Crystal  Space group  Case  Method  Remark  Result
monoclinic ZrO₂  P2₁/c  Nb on the Zr site  r2SCAN with HSE06 band edges  this method missed its lab check on levels  E_ZPL (hole capture, initial charge 0) 3.92 eV; dFC (hole capture, initial charge state 0) 0.81 eV; mean phonon energy Eph for capture of a hole by the 0 charge state 79 meV; lower limit on the Huang–Rhys factor for hole capture by a center of charge 0 10.2; classical activation barrier to radiationless hole capture at a centre of charge 0 3.01 eV; emission FWHM at 300 K for hole capture in charge state 0 0.62 eV
zinc-blende GaSb  F-43m  As on Ga's site  r2SCAN+rVV10 with HSE06 band edges  an unsure finite-size correction  ZPL (e⁻ capture at q = +1) 0.44 eV
YAG (Y₃Al₅O₁₂)  Ia3̄d  Ru in an interstitial position  DD-RSH-CAM  a lower state may be missing; this method missed its lab check on levels  ZPL (e⁻ capture at q = +3) 4.59 eV; relaxation energy for electron capture in charge state +3 1.17 eV; average phonon energy for electron capture in charge state +3 82 meV; HR factor S, lower limit (e⁻ capture, charge state +3) 14.3; configuration-coordinate crossing-point barrier for electron capture by the +3 charge state 2.48 eV; emission peak energy for radiative electron capture in charge state +3 3.42 eV
zinc indium gallium oxide ZnInGaO₄  R3m  Ce on the Ga site  hybrid DFT (HSE06)  not checked against measurements  E_ZPL (hole capture, initial charge 0) 2.77 eV; dFC (hole capture, initial charge state 0) 0.98 eV; mean phonon energy Eph for capture of a hole by the 0 charge state 75 meV; lower limit on the Huang–Rhys factor for hole capture by a center of charge 0 13.1; classical activation barrier to radiationless hole capture at a centre of charge 0 0.81 eV; PL peak position for radiative hole capture by the 0 charge state 1.78 eV
bixbyite Dy₂O₃  -  C on the O site  r2SCAN with HSE06 band edges  -  E_ZPL (hole capture, initial charge 0) 2.87 eV; dFC (hole capture, initial charge state 0) 1.56 eV; mean phonon energy Eph for capture of a hole by the 0 charge state 28 meV; lower limit on the Huang–Rhys factor for hole capture by a center of charge 0 55.5; classical activation barrier to radiationless hole capture at a centre of charge 0 0.28 eV; emission FWHM at 300 K for hole capture in charge state 0 0.70 eV
hexagonal CdS  -  W in an interstitial position  r2SCAN+rVV10 with HSE06 band edges  a lower state may be missing; an unsure finite-size correction; a charge may not be stable  E_ZPL (hole capture, initial charge +2) 1.49 eV; dFC (hole capture, initial charge state +2) 0.68 eV; mean phonon energy Eph for capture of a hole by the +2 charge state 21 meV; lower limit on the Huang–Rhys factor for hole capture by a center of charge +2 31.8; classical activation barrier to radiationless hole capture at a centre of charge +2 0.25 eV; emission FWHM at 300 K for hole capture in charge state +2 0.45 eV
α-Al₂O₃  -  As in an interstitial position  r2SCAN with HSE06 band edges  a lower state may be missing; the guest may have taken a host atom's site  E_ZPL (hole capture, initial charge -3) 5.69 eV; dFC (hole capture, initial charge state -3) 1.07 eV; mean phonon energy Eph for capture of a hole by the -3 charge state 81 meV; lower limit on the Huang–Rhys factor for hole capture by a center of charge -3 13.3; classical activation barrier to radiationless hole capture at a centre of charge -3 4.97 eV; emission FWHM at 300 K for hole capture in charge state -3 0.72 eV
LiNbO3-type LiTaO₃  -  As on the O site  r2SCAN with HSE06 band edges  this method missed its lab check on levels  E_ZPL (hole capture, initial charge -1) 3.92 eV; dFC (hole capture, initial charge state -1) 1.10 eV; mean phonon energy Eph for capture of a hole by the -1 charge state 53 meV; lower limit on the Huang–Rhys factor for hole capture by a center of charge -1 20.9; classical activation barrier to radiationless hole capture at a centre of charge -1 1.79 eV; emission FWHM at 300 K for hole capture in charge state -1 0.65 eV
β-Ga₂O₃  C2/m  Co in an interstitial position  r2SCAN with HSE06 band edges  a lower state may be missing; an unsure finite-size correction  ZPL (e⁻ capture at q = +3) 2.80 eV; relaxation energy for electron capture in charge state +3 1.02 eV; emission linewidth at 300 K for electron capture by the +3 charge state 0.63 eV
beta-SiC  -  Ar in an interstitial position  DD-RSH-CAM  the carriers may be the host's own; a lower state may be missing; this method missed its lab check on levels  E_ZPL (hole capture, initial charge +1) 1.56 eV; dFC (hole capture, initial charge state +1) 0.28 eV; mean phonon energy Eph for capture of a hole by the +1 charge state 90 meV; lower limit on the Huang–Rhys factor for hole capture by a center of charge +1 3.1; classical activation barrier to radiationless hole capture at a centre of charge +1 1.46 eV; PL peak position for radiative hole capture by the +1 charge state 1.28 eV
ScAl7N8  Cm  interstitial W, an ordered alloy  r2SCAN with HSE06 band edges  a lower state may be missing  E_ZPL (hole capture, initial charge +1) 2.96 eV; dFC (hole capture, initial charge state +1) 0.58 eV; mean phonon energy Eph for capture of a hole by the +1 charge state 78 meV; lower limit on the Huang–Rhys factor for hole capture by a center of charge +1 7.5; classical activation barrier to radiationless hole capture at a centre of charge +1 2.44 eV; emission FWHM at 300 K for hole capture in charge state +1 0.52 eV
indium aluminum arsenide In₃AlAs₄  P4̄3m  Sn on the As site, chemically ordered alloy  DD-RSH-CAM  this method missed its lab check on levels  ZPL (e⁻ capture at q = 0) 0.59 eV; relaxation energy for electron capture in charge state 0 0.20 eV; average phonon energy for electron capture in charge state 0 21 meV; HR factor S, lower limit (e⁻ capture, charge state 0) 9.6; configuration-coordinate crossing-point barrier for electron capture by the 0 charge state 0.19 eV; emission peak energy for radiative electron capture in charge state 0 0.39 eV
GeAsSe  Pnna  interstitial Co  DD-RSH-CAM  a lower state may be missing; this method missed its lab check on levels  E_ZPL (hole capture, initial charge +1) 1.99 eV; dFC (hole capture, initial charge state +1) 0.43 eV; PL peak position for radiative hole capture by the +1 charge state 1.57 eV; emission FWHM at 300 K for hole capture in charge state +1 0.35 eV
Si2ON2  Cmc21  Sb on Si's site  DD-RSH-CAM  a charge may not be stable; this method missed its lab check on levels  E_ZPL (hole capture, initial charge 0) 4.32 eV; dFC (hole capture, initial charge state 0) 1.95 eV; mean phonon energy Eph for capture of a hole by the 0 charge state 65 meV; lower limit on the Huang–Rhys factor for hole capture by a center of charge 0 29.9; classical activation barrier to radiationless hole capture at a centre of charge 0 0.72 eV; PL peak position for radiative hole capture by the 0 charge state 2.37 eV
HfZrO4  P-1  La on Hf's site, an ordered alloy  r2SCAN with HSE06 band edges + a polaron self-interaction correction  a charge may not be stable; this method missed its lab check on levels  ZPL (e⁻ capture at q = 0) 4.42 eV; relaxation energy for electron capture in charge state 0 1.25 eV; average phonon energy for electron capture in charge state 0 68 meV; HR factor S, lower limit (e⁻ capture, charge state 0) 18.5; configuration-coordinate crossing-point barrier for electron capture by the 0 charge state 2.00 eV; emission linewidth at 300 K for electron capture by the 0 charge state 0.74 eV
polar orthorhombic HfO₂  Pca2₁  Co in an interstitial position  DD-RSH-CAM  a lower state may be missing; this method missed its lab check on levels  E_ZPL (hole capture, initial charge +1) 4.41 eV; dFC (hole capture, initial charge state +1) 1.22 eV; mean phonon energy Eph for capture of a hole by the +1 charge state 62 meV; lower limit on the Huang–Rhys factor for hole capture by a center of charge +1 19.7; classical activation barrier to radiationless hole capture at a centre of charge +1 2.09 eV; PL peak position for radiative hole capture by the +1 charge state 3.19 eV
bixbyite Sc₂O₃  -  Cr on the Sc site, substitutional site 8a, coordination number 6 with O ligands, mean bond length at the site 2.12 Å  DD-RSH-CAM  this method missed its lab check on levels  E_ZPL (hole capture, initial charge -1) 5.41 eV; dFC (hole capture, initial charge state -1) 1.75 eV; mean phonon energy Eph for capture of a hole by the -1 charge state 60 meV; lower limit on the Huang–Rhys factor for hole capture by a center of charge -1 29.2; classical activation barrier to radiationless hole capture at a centre of charge -1 1.90 eV; PL peak position for radiative hole capture by the -1 charge state 3.65 eV
C  Fd-3m  Ag on C's site  hybrid DFT (HSE06)  -  E_ZPL (hole capture, initial charge -1) 3.37 eV; dFC (hole capture, initial charge state -1) 0.14 eV; mean phonon energy Eph for capture of a hole by the -1 charge state 101 meV; lower limit on the Huang–Rhys factor for hole capture by a center of charge -1 1.4; classical activation barrier to radiationless hole capture at a centre of charge -1 18.50 eV; PL peak position for radiative hole capture by the -1 charge state 3.23 eV
cubic Y₂O₃  Ia3̄  La on the Y site, substitutional site 8a, coordination number 6 with O ligands, mean bond length at the site 2.28 Å  hybrid DFT (HSE06)  the carriers may be the host's own; a charge may not be stable  E_ZPL (hole capture, initial charge -1) 5.33 eV; dFC (hole capture, initial charge state -1) 1.22 eV; mean phonon energy Eph for capture of a hole by the -1 charge state 51 meV; lower limit on the Huang–Rhys factor for hole capture by a center of charge -1 24.2; classical activation barrier to radiationless hole capture at a centre of charge -1 3.46 eV; PL peak position for radiative hole capture by the -1 charge state 4.11 eV
ferroelectric LiNbO₃  R3c  Y on the Li site  DD-RSH-CAM  -  E_ZPL (hole capture, initial charge +1) 5.14 eV; dFC (hole capture, initial charge state +1) 0.78 eV; mean phonon energy Eph for capture of a hole by the +1 charge state 95 meV; lower limit on the Huang–Rhys factor for hole capture by a center of charge +1 8.2; classical activation barrier to radiationless hole capture at a centre of charge +1 6.14 eV; PL peak position for radiative hole capture by the +1 charge state 4.37 eV
MgAl₂O₄ spinel  -  In on the Al site  r2SCAN with HSE06 band edges  may be too deep  E_ZPL (hole capture, initial charge -2) 6.44 eV; dFC (hole capture, initial charge state -2) 1.52 eV; mean phonon energy Eph for capture of a hole by the -2 charge state 61 meV; lower limit on the Huang–Rhys factor for hole capture by a center of charge -2 25.0; classical activation barrier to radiationless hole capture at a centre of charge -2 3.96 eV; emission FWHM at 300 K for hole capture in charge state -2 0.79 eV
rutile TiO2  P42/mnm  interstitial Pt  r2SCAN with HSE06 band edges  a lower state may be missing  E_ZPL (hole capture, initial charge +2) 2.10 eV; dFC (hole capture, initial charge state +2) 1.14 eV; mean phonon energy Eph for capture of a hole by the +2 charge state 56 meV; lower limit on the Huang–Rhys factor for hole capture by a center of charge +2 20.2; classical activation barrier to radiationless hole capture at a centre of charge +2 0.20 eV; emission FWHM at 300 K for hole capture in charge state +2 0.67 eV
α-quartz SiO2  P3221  interstitial Pt  r2SCAN with HSE06 band edges  a lower state may be missing  ZPL (e⁻ capture at q = +1) 4.34 eV; relaxation energy for electron capture in charge state +1 1.48 eV; average phonon energy for electron capture in charge state +1 62 meV; configuration-coordinate crossing-point barrier for electron capture by the +1 charge state 1.39 eV; emission linewidth at 300 K for electron capture by the +1 charge state 0.78 eV
GeSi₃  P4̄m2  Br on the Ge site, chemically ordered alloy  r2SCAN with HSE06 band edges  this method missed its lab check on levels  E_ZPL (hole capture, initial charge 0) 0.72 eV